We ran DFT (PBEsol) on zb-AlN:Sc with Sc on 33.3% of cation sites (zero pressure, one Al32Sc16N48 SQS) and found that its a is 4.532 angstrom.
When Hf0.5Zr0.5O2:Ge (Pca2₁, Ge on 6.25% of cation sites) (εxx = εyy = +1% referred to the polar phase's (111) plane, this phase's own lowest-energy orientation, one SQS realization, Hf15Zr15Ge2O64) is calculated with r2SCAN+rVV10, the Ge effective coordination number is 5.6, the average first-shell bond length of Ge is 1.923 angstrom, the Hf effective coordination number is 6.4, the average first-shell bond length of Hf is 2.120 angstrom, the Zr effective coordination number is 6.5 and the average first-shell bond length of Zr is 2.141 angstrom.
We ran RPBE//rev-vdW-DF2 on Pt(CH2)(CH3)* dissociation into Pt(CH3)* and CH2* on Pt(111) (remark: this method puts whole depositions too far uphill) and found that its reaction energy for separately adsorbed reactants and products is 0.43 eV.
We ran transition-state theory on rev-vdW-DF2//r2SCAN+rVV10 on the reaction GeH4(g) → GeH3* + H* (dissociative adsorption) at the two atoms of one dimer (bare Ge and bare Ge) on Si(001)-(2×1):H surface, apart from the reacting sites (cell cross-section 2.36 nm² parallel to the surface) (remark: r2SCAN+rVV10 missed its lab check on barriers) and found that its log rate (base 10, s⁻¹ per free site) with the gas at 1 Torr as the initial state, at 400 °C is 0.4, its log rate (base 10, s⁻¹ per free site) with the gas at 1 Torr as the initial state, at 600 °C is 1.1, its log rate (base 10, s⁻¹ per free site) with the gas at 1 Torr as the initial state, at 800 °C is 1.6, its log rate (base 10, s⁻¹ per free site) with the gas at 1 Torr as the initial state, at 1000 °C is 1.9, its log10 k_ads→TS (k in s⁻¹) at 400 °C is 7.8 and its log10 k_ads→TS (k in s⁻¹) at 600 °C is 8.8.